DFT results

KAg2VO4 (space group I-42m), (100) surface, 14.5 Å film | HISS | IP 6.67 eV